CoFe₃ (Imma) by r2SCAN meta-GGA => nearest-neighbour spacing d(Co–Co) 2.43 Å, minimum Fe–Co interatomic distance 2.45 Å, nearest-neighbour spacing d(Fe–Fe) 2.46 Å
MnCaTl₂I₆ (R3) by r2SCAN+U+rVV10 => minimum Mn–I interatomic distance 2.90 Å, minimum Ca–I interatomic distance 3.08 Å, minimum Tl–I interatomic distance 3.46 Å
NiCo₂Si (Fm3̄m) by r2SCAN meta-GGA => minimum Co–Ni interatomic distance 2.40 Å, minimum Co–Si interatomic distance 2.40 Å
Pt₄Tm₅ (Pnma) by r2SCAN meta-GGA => minimum Tm–Pt interatomic distance 2.76 Å, nearest-neighbour spacing d(Pt–Pt) 2.77 Å
TiNp₃Rb₃S₈ (R3̄m) by r2SCAN+rVV10 => minimum Ti–S interatomic distance 2.53 Å, minimum Np–S interatomic distance 2.77 Å, minimum Rb–S interatomic distance 3.28 Å
InPtCa (Pnma) by r2SCAN meta-GGA => minimum Pt–In interatomic distance 2.76 Å, minimum Ca–Pt interatomic distance 3.06 Å
PrCe₂Na₃S₆ (C2/m) by r2SCAN meta-GGA => minimum Ce–S interatomic distance 2.86 Å, minimum Pr–S interatomic distance 2.87 Å, minimum Na–S interatomic distance 2.97 Å
VCr₂Te₆ (C2/m) by r2SCAN+rVV10 => minimum Cr–Te interatomic distance 2.69 Å, minimum V–Te interatomic distance 2.69 Å
Cs2KInCl6 (Fm-3m) by r2SCAN+rVV10 => minimum In–Cl interatomic distance 2.51 Å, minimum K–Cl interatomic distance 2.92 Å, minimum Cs–Cl interatomic distance 3.84 Å
ZnCa₂Si₂ (C2/m) by r2SCAN meta-GGA => nearest-neighbour spacing d(Si–Si) 2.34 Å, minimum Zn–Si interatomic distance 2.42 Å, minimum Ca–Si interatomic distance 3.00 Å
UCs₃F₈ (P6₃mc) by r2SCAN+U => minimum U–F interatomic distance 2.12 Å, minimum Cs–F interatomic distance 2.99 Å
PtIrSr (Imma) by r2SCAN meta-GGA => nearest-neighbour spacing d(Ir–Ir) 2.68 Å, minimum Ir–Pt interatomic distance 2.75 Å, minimum Sr–Pt interatomic distance 3.17 Å
PaHoS₄ (P2/m) by r2SCAN+rVV10 => minimum Pa–S interatomic distance 2.60 Å, minimum Ho–S interatomic distance 2.72 Å
In₂PtPdBa (P4/nmm) by r2SCAN meta-GGA => minimum Pd–In interatomic distance 2.71 Å, minimum Pt–In interatomic distance 2.72 Å, minimum Ba–Pd interatomic distance 3.50 Å
RuK₂O₃ (P6₃/m) by r2SCAN meta-GGA => minimum Ru–O interatomic distance 1.77 Å, minimum K–O interatomic distance 2.70 Å
Sn₃NiBa (I4mm) by r2SCAN meta-GGA => minimum Ni–Sn interatomic distance 2.55 Å, minimum Ba–Sn interatomic distance 3.51 Å
Au₇AgCa₂ (P4̄m2) by r2SCAN meta-GGA => nearest-neighbour spacing d(Au–Au) 2.67 Å, minimum Ag–Au interatomic distance 2.82 Å, minimum Ca–Au interatomic distance 3.10 Å
PdCuNa₂Br₆ (P2₁/c) by r2SCAN+U+rVV10 => minimum Cu–Br interatomic distance 2.46 Å, minimum Pd–Br interatomic distance 2.52 Å, minimum Na–Br interatomic distance 2.94 Å
C12H10Br2FeN2O6 (P21/c) by r2SCAN+rVV10 => minimum H–O interatomic distance 0.98 Å, minimum H–C interatomic distance 1.08 Å, minimum C–O interatomic distance 1.26 Å, minimum N–C interatomic distance 1.34 Å, nearest-neighbour spacing d(C–C) 1.38 Å, minimum C–Br interatomic distance 1.89 Å
Y₃LaB₂₄ (P4/mmm) by r2SCAN meta-GGA => nearest-neighbour spacing d(B–B) 1.63 Å, minimum Y–B interatomic distance 2.96 Å, minimum La–B interatomic distance 3.02 Å
NaLaW2O8 (I-4) by r2SCAN meta-GGA => minimum W–O interatomic distance 1.79 Å, minimum La–O interatomic distance 2.49 Å, minimum Na–O interatomic distance 2.52 Å
RbTlBe2F8 (C2/m) by r2SCAN meta-GGA => minimum Be–F interatomic distance 1.48 Å, minimum Tl–F interatomic distance 2.16 Å, minimum Rb–F interatomic distance 2.87 Å
Y2FeCoSi4 (Amm2) by r2SCAN meta-GGA => minimum Co–Si interatomic distance 2.20 Å, minimum Fe–Si interatomic distance 2.26 Å, minimum Y–Si interatomic distance 3.01 Å
Fe4Pd15Te (P4/mmm) by r2SCAN meta-GGA => minimum Fe–Pd interatomic distance 2.71 Å, nearest-neighbour spacing d(Pd–Pd) 2.72 Å, minimum Pd–Te interatomic distance 2.76 Å
Ga₂Ir₂Mg (P4/mbm) by r2SCAN meta-GGA => minimum Ir–Ga interatomic distance 2.52 Å, minimum Mg–Ga interatomic distance 2.82 Å
RuCuCs₂Cl₆ (P3̄m1) by r2SCAN+rVV10 => minimum Ru–Cl interatomic distance 2.39 Å, minimum Cu–Cl interatomic distance 2.50 Å, minimum Cs–Cl interatomic distance 3.57 Å
Zn₂LaGe₂ (P4/nmm) by r2SCAN meta-GGA => minimum Zn–Ge interatomic distance 2.44 Å, minimum La–Ge interatomic distance 3.31 Å
Ta2NbBe9 (R-3m) by r2SCAN meta-GGA => nearest-neighbour spacing d(Be–Be) 2.15 Å, minimum Ta–Be interatomic distance 2.58 Å, minimum Nb–Be interatomic distance 2.63 Å
Al₂Ag₅ (C2/c) by r2SCAN meta-GGA => minimum Ag–Al interatomic distance 2.77 Å
YRh2Bi2 (Pmmn) by r2SCAN meta-GGA => minimum Rh–Bi interatomic distance 2.85 Å, minimum Y–Rh interatomic distance 2.86 Å
NbTa₅C₄ (C2/m) by r2SCAN meta-GGA => minimum Ta–C interatomic distance 2.17 Å, minimum Nb–C interatomic distance 2.22 Å
carbonyl diazide (Pnma) by r2SCAN+rVV10 => nearest-neighbour spacing d(N–N) 1.12 Å, minimum C–O interatomic distance 1.21 Å